## monoclinic Ca8PtZn2 in C2/m
r²SCAN results
calculated band-gap energy (incl. SOC): 0.00 eV

## orthorhombic Cs3AcO3 in Imma
r²SCAN+rVV10 results
hole effective mass along the a axis: 0.97 m_0
m_h* along b: 1.3 m_0
hole effective mass along the c axis: 10 m_0

## PtInGa3 in P21/m
r²SCAN results
lightness (L*): 87
redness (a*): 0.00
colour coordinate b*: -1
chroma C*: 1

## orthorhombic Sc4Hf2Zr in Immm
r²SCAN results
ρλ figure of merit along the worst transport axis: 45.3 ×10⁻¹⁶ Ω m²
charge-current spin polarization P_j: 6 %

## monoclinic La5AsTe5 in C2/m
r²SCAN+rVV10 results
mean Bader basin volume V_Bader of La: 24.0 Å³
mean Bader basin volume V_Bader of As: 37.9 Å³
mean Bader basin volume V_Bader of Te: 46.4 Å³

## TlSrHoCl6 in P-31c
r²SCAN+rVV10 results
NN Ho–Cl separation: 2.62 angstrom
NN Sr–Cl separation: 2.88 angstrom
NN Tl–Cl separation: 3.17 angstrom

## monoclinic Tl3Th2PuTe6 in C2/m
r²SCAN+rVV10 results
per-atom electron population of the occupied Tl(6s) states: 1.9
normalized first moment of the occupied Tl 6s projected density of states about E_F: -6.16 eV
per-atom electron population of the occupied Tl(6p) states: 1.0
per-atom electron population of the occupied Th(6d) states: 2.6
per-atom electron population of the occupied Th(5f) states: 0.5
normalized first moment of the occupied Th 5f projected density of states about E_F: -2.54 eV

## trigonal La3N2S in P-3m1
r²SCAN results
spectral position of the reflectivity minimum: 680 nm
minimum reflectance of the dip: 6 %

## cubic Li2CdPb in F-43m
r²SCAN results
ΔH_f: -0.30 eV/atom

## C14 LuMg2 in P63/mmc
r²SCAN results
lightness (L*): 76
redness (a*): 6
colour coordinate b*: -9
chroma C*: 11

## HfV4Mo5 in P4/mmm
r²SCAN results
absorptive part of the interband relative permittivity at 0.5 eV: 119
absorptive part of the interband relative permittivity at 0.75 eV: 48
absorptive part of the interband relative permittivity at 1 eV: 30
absorptive part of the interband relative permittivity at 1.25 eV: 31
absorptive part of the interband relative permittivity at 1.5 eV: 32
absorptive part of the interband relative permittivity at 2 eV: 26

## YbNiGa2 in Cmcm
r²SCAN results
ΔH_f: -0.60 eV/atom

## tetragonal LaPd2Al4Si in P4/nmm
r²SCAN results
bulk elastic modulus: 110 GPa

## Ca3Mg2Zn in Cmcm
r²SCAN results
abs(C_Q) for Zn: 5.49 MHz
highest nuclear quadrupole resonance frequency of zinc: 1.64 MHz

## trigonal Sc3PtCu2 in P-3m1
r²SCAN results
400–700 nm absorption cross section per volume of a sphere in water in the small-particle limit: 28 μm²/μm³
700–1350 nm absorption cross section per volume of a sphere in water in the small-particle limit: 7.3 μm²/μm³

## Pt4CuZn in P4/mmm
r²SCAN results
reflectance at 450 nm: 58 %
reflectance at 550 nm: 66 %
reflectance at 633 nm: 69 %
reflectance at 650 nm: 69 %